First-principles data

the elementary step CC(O)CHCO* + * → CHC(C)O* + CO* on Rh(211) was studied in r2SCAN+rVV10//rev-vdW-DF2 (remark: the same calculation in rev-vdW-DF2 missed its lab check; the slab's lower magnetic state isn't used), where its energy barrier for the surface reaction from the adsorbed initial state equals 0.61 eV.